Simulation summary

With DFT (r2SCAN), we obtain for GaTlO2 (No. 46) a harmonic mean of the directional hole effective masses of 1.390 m_e.
Calculations on Li substituting for Al (site 1 of 2) in D022 TiAl3 (I4/mmm) (1 in 27) with DFT-PBEsol yield a ΔE_sub of 1.16 eV.
With DFT (r2SCAN), we obtain for an Au_Ta (q = 0) center in AuPd9Ta2 (No. 123) (24-atom cell, from the pure elements) (remark: doubtful) a formation energy E_f of 1.85 eV.
Calculations on AgLiSb2O4 (No. 6) with DFT-PBEsol yield an effective mass of electrons of 1.12 m_e.
Calculations on a Mo_Ti center (next to 4 C and 2 N) in Ti3HfC2N2 (No. 123) (1 in 12) with DFT (LDA) (remark: doubtful: it includes the strain energy of another functional's geometry) yield a ΔE_sub of 2.13 eV.
With DFT-PBEsol, we obtain for SrGeN2 (No. 122) a harmonic mean of the directional hole effective masses of 0.848 m_e, an arithmetic mean of the Voigt and Reuss shear moduli of 57.11 GPa, an E_VRH of 147.4 GPa, a second-order elastic constant C11 of 273.7 GPa and a second-order elastic constant C12 of 77.81 GPa.
Calculations on In substituting for Zn in W2Rh9Zn (P4/mmm) (1 in 4) with r2SCAN+D3(BJ)-ATM yield a mean density of states in a window of roughly ±0.4 eV centred on E_F of 0.691 states/eV per atom.
With HSE06+D3(BJ), we obtain for GaS (C2/m) an effective mass of electrons of 0.32 m_e.
Calculations on the (001) surface of BaIr4Si4 (I4/m) (6.1 Å film) with hybrid DFT (HSE06) yield an electron work function of 4.41 eV.
With DFT (r2SCAN), we obtain for a V_Ti (q = 0) center (site 1 of 2) in Ti2WNbO8 (No. 35) (24-atom cell, from the pure elements) a formation energy E_f of 3.53 eV.
Calculations on Nb11Hf(010) (No. 65) (20.9 Å film) with DFT (r2SCAN) yield an electron work function of 4.60 eV.
Calculations on Mn substituting for Mo in Mo2AsP (P-6m2) (1 in 18) with DFT (r2SCAN) yield a mean density of states in a window of roughly ±0.4 eV centred on E_F of 0.426 states/eV per atom, a degree of spin polarisation around E_F of -6.53 %, a total magnetization of the cell of 2.839 μB and a largest single-site spin moment (m_max) of 3.225 μB.
With DFT (r2SCAN), we obtain for beta-Cu4Ti a volume per atom of 12.3 Å^3/atom.
Calculations on a (101)-cut slab of Zn4Cu4Ca (about 11 Å thick (on the ordered crystal's own axes), with Li for the outermost Cu) with hybrid DFT (HSE06) yield a calculated E_g of 0.00 eV.
With DFT-PBEsol, we obtain for a S_N center in GaFe7N2 (No. 225) (1 in 8) an a of 7.459 Å, an avg. dopant–NN distance (6 neighbors) of 2.125 Å and a relative change in volume per atom of 3.092 %.
Calculations on InAu3(001) (No. 59) (20.5 Å film) with hybrid DFT (HSE06) yield a mean density of states in a window of roughly ±0.2 eV centred on E_F of 0.249 states/eV per atom.
Calculations on the (101) surface of Nb5VW4 (P4/mmm) (9.4 Å film) with HSE12 (remark: doubtful: it includes the strain energy of another functional's geometry) yield a surface formation energy of 3.38 J/m^2.
With r2SCAN+SOC, we obtain for a Li_Ga center in Al3Ga2Ba3 (No. 194) (1 in 8) a ΔE_sub of 1.41 eV.
Calculations on Fe substituting for In (site 1 of 8) in In2PAs (Cm) (1 in 16) with BLYP (remark: doubtful: the moment doesn't fit the electron count, so bands are partly filled on this k-mesh) yield a total magnetization of the cell of 4.534 μB and a largest single-site spin moment (m_max) of 3.447 μB.
Calculations on a Zn_Mg center in Sc6Mg2CO (No. 225) (1 in 6) with vdW-DF2 yield a ΔE_sub of -0.61 eV.
With hybrid DFT (HSE06), we obtain for a Ti_Zr center in Ga3ZnZr2 (No. 166) (1 in 8) a mean density of states in a window of roughly ±0.4 eV centred on E_F of 0.386 states/eV per atom.
With DFT-PBEsol, we obtain for InCuCoSc (No. 216) (remark: doubtful) a largest single-site spin moment (m_max) of 0.194 μB.
With DFT-PBEsol, we obtain for TiAg4Te4 (No. 121) a median photon energy hν for optical transitions of 2.706 eV and a harmonic mean of the directional hole effective masses of 0.699 m_e.
Calculations on Ni2VSi3 (No. 115) with DFT-PBEsol yield a mean density of states in a window of roughly ±0.4 eV centred on E_F of 0.671 states/eV per atom.
Calculations on a (010)-cut slab of AlGa2Mg3 (about 7 Å thick ({001} on the underlying tetragonal axes), with In for the outermost Mg) with DFT (r2SCAN) yield a calculated E_g of 0.00 eV.
Calculations on VNbTi4Si4 (No. 83) with DFT (r2SCAN) (remark: doubtful: two programs disagree under PBEsol) yield an imaginary part of the refractive index at 589 nm of 2.927.
With hybrid DFT (HSE06), we obtain for the (001) surface of YNi4Sb2 (P42/mnm) (10.0 Å film) a mean density of states in a window of roughly ±0.2 eV centred on E_F of 0.614 states/eV per atom.
Calculations on Sn2Nb2ZrHf(100) (No. 107) (4.0 Å film) with BLYP yield an electron work function of 3.30 eV.
Calculations on a V_Al (q = 0) center (12-fold site) in Al2Fe (No. 227) (24-atom cell) with PBEsol+SOC yield a mean density of states in a window of roughly ±0.4 eV centred on E_F of 0.726 states/eV per atom.
Calculations on Co2IrW (No. 63) with DFT (r2SCAN) yield a total magnetic moment per atom of 0.42 μ_B/atom.
Calculations on a C_i (q = 0) center in Mn6N (No. 12) (28-atom cell) with SCAN yield a mean density of states in a window of roughly ±0.4 eV centred on E_F of 1.101 states/eV per atom.
With DFT (r2SCAN), we obtain for GaAl5As4Sb2 (Cm) a volume per atom of 25.0 Å^3/atom.